crystal & system & functional & remark & result \\
\hline
Si-substituted In₂O₃ (Ia-3, 6.25% of the In sublattice, dopant concentration 1.9×10²¹ cm⁻³) & ordered neutral dopants, site CN = 6 (O neighbors), undoped-host lattice (r2SCAN), site sym. -3, w/o SOC & r²SCAN & the same calculation in HSE06 missed its lab check; another form is close in energy, and other methods may prefer it & Fermi energy E_F above the valence-band maximum (VBM) 3.197 eV; absorption-edge blueshift 1.575 eV; electron effective mass from the plasma frequency 0.479 m_e; Drude plasma frequency 2.35 eV \\
Sc-substituted ZnO (P63mc, Zn-site dopant fraction 6.25%, dopant concentration 2.6×10²¹ cm⁻³) & periodic neutral impurities, r2SCAN lattice of the undoped host, spin-orbit coupling neglected & TASK on r²SCAN geometries & the same calculation in HSE06 missed its lab check & Fermi energy E_F above the valence-band maximum (VBM) 3.687 eV; absorption-edge blueshift 1.856 eV; electron effective mass from the plasma frequency 0.566 m_e; Drude plasma frequency 2.54 eV \\
3C-SiC (F-43m) at a substitutional Te doping level of 7.6×10²⁰/cm³ (1.56% of C sites) & periodic neutral impurities, r2SCAN lattice of the undoped host, spin-orbit coupling neglected & HSE06 on r²SCAN geometries & this method missed its lab check; the Fermi level is uncertain & Fermi energy E_F above the valence-band maximum (VBM) 2.552 eV \\
Zr-substituted In₂O₃ (Ia-3, 6.25% of the In sublattice, dopant concentration 1.9×10²¹ cm⁻³) & ordered neutral dopants, site CN = 6 (O neighbors), undoped-host lattice (r2SCAN), site sym. 2, w/o SOC & TASK on r²SCAN geometries & the same calculation in HSE06 missed its lab check; another form is close in energy, and other methods may prefer it & Fermi energy E_F above the valence-band maximum (VBM) 4.311 eV; absorption-edge blueshift 1.676 eV; electron effective mass from the plasma frequency 0.486 m_e; Drude plasma frequency 2.33 eV \\
InGaZnO4 (R3m) with Nb on 25% of the Ga sites (3.1×10²¹ cm⁻³) & crystal with Ga and Zn in separate layers, periodic array of neutral dopants, at the undoped r2SCAN lattice, site symmetry m, no spin-orbit coupling & LAK on r²SCAN geometries & the same calculation in HSE06 missed its lab check; another form is close in energy, and other methods may prefer it; the band is ill-defined, so it's taken as rigid; dopant states pin the Fermi level, so the carrier count is an estimate & Fermi energy E_F above the valence-band maximum (VBM) 3.874 eV; absorption-edge blueshift 1.892 eV \\
N-substituted 4H-SiC (P63mc, dopant concentration 3.8×10²⁰ cm⁻³, 0.781% of C positions) & neutral dopants periodically arranged on hexagonal sites (4 Si neighbors, symmetry 3m), undoped lattice constants from r2SCAN, SOC omitted & LAK on r²SCAN geometries & the same calculation in HSE06 missed its lab check; another form is close in energy, and other methods may prefer it & Fermi energy E_F above the valence-band maximum (VBM) 3.175 eV; electron effective mass from the plasma frequency 0.445 m_e; Drude plasma frequency 1.08 eV \\
3C-SiC (F-43m) at a substitutional N doping level of 7.6×10²⁰/cm³ (1.56% of C sites) & periodic neutral impurities, r2SCAN lattice of the undoped host, spin-orbit coupling neglected & LAK on r²SCAN geometries & the same calculation in HSE06 missed its lab check & Fermi energy E_F above the valence-band maximum (VBM) 2.503 eV; electron effective mass from the plasma frequency 0.350 m_e; Drude plasma frequency 1.72 eV \\
As-doped 3C-SiC (F-43m) with 6.25% of the Si sites substituted (3.0×10²¹ cm⁻³) & periodic neutral impurities, r2SCAN lattice of the undoped host, spin-orbit coupling neglected & LAK on r²SCAN geometries & the same calculation in HSE06 missed its lab check & Fermi energy E_F above the valence-band maximum (VBM) 2.984 eV; electron effective mass from the plasma frequency 0.428 m_e; Drude plasma frequency 3.12 eV \\
P-4m2 phase of Si₃Ge with bismuth substituted for 0.694% of its silicon atoms (2.5×10²⁰ dopants per cm³) & ordered alloy, periodic array of neutral dopants, site beside 2 Si and 2 Ge, at the undoped r2SCAN lattice, site symmetry mm2, no spin-orbit coupling & r²SCAN & the same calculation in HSE06 missed its lab check; another form is close in energy, and other methods may prefer it; the sampled k-points may miss some valleys & Fermi energy E_F above the valence-band maximum (VBM) 0.792 eV; electron effective mass from the plasma frequency 0.439 m_e; Drude plasma frequency 0.888 eV \\
heavily doped InGaZnO₄ (R3m) in which 1.4×10²¹ germanium atoms per cm³ replace 11.1% of the zinc atoms & Ga/Zn layer-ordered crystal, periodic neutral dopants, pristine r2SCAN cell, no SOC & TASK on r²SCAN geometries & the same calculation in HSE06 missed its lab check & Fermi energy E_F above the valence-band maximum (VBM) 4.366 eV; absorption-edge blueshift 1.700 eV; electron effective mass from the plasma frequency 0.601 m_e; Drude plasma frequency 2.50 eV \\
Si-substituted GaN (P63mc, Ga-site dopant fraction 2.78%, dopant concentration 1.2×10²¹ cm⁻³) & periodic neutral impurities, r2SCAN lattice of the undoped host, spin-orbit coupling neglected & LAK on r²SCAN geometries & the same calculation in HSE06 missed its lab check & Fermi energy E_F above the valence-band maximum (VBM) 3.965 eV; absorption-edge blueshift 1.450 eV; electron effective mass from the plasma frequency 0.464 m_e; Drude plasma frequency 1.90 eV \\
Cl-substituted beta-Ga₂O₃ (C2/m, O-site fraction 1.67%, dopant concentration 9.5×10²⁰ cm⁻³) & periodic array of neutral dopants, site beside 3 Ga (1 of them tetrahedral), at the undoped r2SCAN lattice, no spin-orbit coupling & HSE06 on r²SCAN geometries & this method missed its lab check & Fermi energy E_F above the valence-band maximum (VBM) 5.113 eV; absorption-edge blueshift 0.977 eV; electron effective mass from the plasma frequency 0.407 m_e; Drude plasma frequency 1.79 eV \\